| crystal | symmetry | theory | remark | top zone-centre optical mode [cm^-1] |
|---|---|---|---|---|
| InGa4AsSb4 | Imm2 | PET-MAD-S 1.6 (machine-learned potential) | without LO-TO splitting | 244 |
| intermetallic PtAgCu2 | I4/mmm, #139 | EAM (force field) | doubtful: it relaxed to a cell whose proportions differ from the given one's by over 8%; without LO-TO splitting | 238 |